Within vdW-DF3-opt1, a neutral La vacancy (VLa) in La₂Pt₄CuSi₃ [#21] (supercell of 40 atoms) is found to have a DOS within ~0.4 eV of EF of 0.556 states/eV per atom.
Zr substituting for Ti in TiTaGe [P31m] (1 in 9) was studied in GGA-PBEsol, where its DOS within ~0.4 eV of EF equals 0.751 states/eV per atom.
Ga substituting for Pt (site 2 of 2) in Pt3Ni5 [C2/m] (1 in 9) was studied in r²SCAN, where its DOS within ~0.4 eV of EF equals 0.985 states/eV per atom, its spin polarization around the Fermi energy equals -60.95 %, its total magnetization of the cell equals 13.32 μ_B and its maximum local spin moment equals 0.884 μ_B.
Within GGA-PBEsol, neutral H in an interstitial position (Hᵢ) in TiGa [#2] (supercell of 32 atoms) (remark: doubtful: it relaxed to a cell whose proportions differ from the given one's by over 8%) is found to have a DOS within ~0.4 eV of EF of 0.719 states/eV per atom.
Within r2SCAN+SOC, Sn replacing Bi (SnBi) in AuBiOS [#67] (1 of 8 replaced) is found to have a DOS within ~0.4 eV of EF of 0.139 states/eV per atom.
Within DFT-LDA, Z-phase NbCrN is found to have a DOS within ~0.4 eV of EF of 0.392 states/eV per atom.
Within GGA-PBEsol, a neutral Ge-on-Cu antisite (GeCu) (4-fold site) in La₂Cu₃PtGe₄ [#115] (supercell of 30 atoms) is found to have a DOS within ~0.4 eV of EF of 0.366 states/eV per atom.
A neutral Pt vacancy (VPt) (site 3 of 4) in Zr₂MnPt₉ [#123] (supercell of 24 atoms) was studied in r2SCAN+rVV10, where its DOS within ~0.4 eV of EF equals 0.512 states/eV per atom, its spin polarization around the Fermi energy equals 9.09 %, its total magnetization of the cell equals 9.81 μ_B and its maximum local spin moment equals 4.301 μ_B.
La₃Y₅S₈ [#166] was studied in GGA-PBEsol, where its DOS within ~0.4 eV of EF equals 0.483 states/eV per atom.
W replacing Pu (WPu) in PuZn₂ [#227] (1 of 8 replaced) was studied in DFT-LDA, where its DOS within ~0.4 eV of EF equals 1.670 states/eV per atom, its spin polarization around the Fermi energy equals 63.93 %, its total magnetization of the cell equals 35.86 μ_B and its maximum local spin moment equals 5.097 μ_B.
Within HSE, a neutral Ag vacancy (VAg) in Pt₇Ag [#225] (supercell of 32 atoms) is found to have a DOS within ~0.4 eV of EF of 0.919 states/eV per atom.
Within DFT-LDA, LaYSc₂Pt₄ [#123] is found to have a DOS within ~0.4 eV of EF of 0.691 states/eV per atom.
Pb replacing Nb (PbNb) in NbO (niobium monoxide) [#221] (1 of 12 replaced) was studied in HSE, where its DOS within ~0.4 eV of EF equals 0.249 states/eV per atom.
Au₂Ag₈Zn [#12] was studied in GAM, where its DOS within ~0.4 eV of EF equals 0.261 states/eV per atom.
NbVCrCo [#139] was studied in BEEF-vdW, where its DOS within ~0.4 eV of EF equals 0.931 states/eV per atom, its spin polarization around the Fermi energy equals 26.19 %, its maximum local spin moment equals 1.022 μ_B and its enthalpy of mixing ΔH_mix from the P4/mmm end members V₂CrCo and Nb₂CrCo equals 33.11 meV per atom.
Within DFT-LDA, Ru substituting for Co (site 4 of 4) in IrCo [R3m] (25% Ru) (remark: not the ground state) is found to have a DOS within ~0.4 eV of EF of 1.205 states/eV per atom, a spin polarization around the Fermi energy of -17.95 %, a total magnetization of the cell of 4.428 μ_B and a maximum local spin moment of 1.522 μ_B.
A neutral Si vacancy (VSi) (8-fold site) in SrRh₄Si₃ [#123] (supercell of 32 atoms) was studied in HSE12s, where its DOS within ~0.4 eV of EF equals 0.311 states/eV per atom.
Within BEEF-vdW, Pb replacing Ta (PbTa) in TaNbW₄ [#164] (1 of 6 replaced) is found to have a DOS within ~0.4 eV of EF of 0.530 states/eV per atom.
W replacing Ti (WTi) in ZrTiSe₄ [#10] (1 of 4 replaced) was studied in GAM, where its DOS within ~0.4 eV of EF equals 0.425 states/eV per atom.
A neutral Nb vacancy (VNb) in Ta₂NbO₆ [#136] (supercell of 36 atoms) was studied in MS-B86bl, where its DOS within ~0.4 eV of EF equals 0.180 states/eV per atom.
Within HSEsol, Mn₂Hg₅ [#127] is found to have a DOS within ~0.4 eV of EF of 0.329 states/eV per atom, a spin polarization around the Fermi energy of -17.07 % and a maximum local spin moment of 4.480 μ_B. As measured, it has an ordered moment of 4.5 μB (tetragonal, for Mn, 4.2 K).
Within optB86b-vdW, Hf replacing Y (HfY) in MgYRh [#157] (1 of 9 replaced) is found to have a DOS within ~0.4 eV of EF of 0.586 states/eV per atom.
Within DFT-LDA, orthorhombic MnAl₆ is found to have a DOS within ~0.4 eV of EF of 0.335 states/eV per atom.
Sr replacing Ba (SrBa) (site 2 of 2) in Ba₃Cu₄P₄ [#164] (1 of 9 replaced) was studied in HSE12s, where its DOS within ~0.4 eV of EF equals 0.327 states/eV per atom.